DFT results

Q: What does r²SCAN give for a random alloy of Sr2.2Ba0.8V2O8 (space group R-3m) (remark: The cell didn't keep the structure that is given, since the atoms of one kind of site moved 0.18 Å together, so its values are those of a distorted form)?
A: The formation energy is -3.1 eV per atom.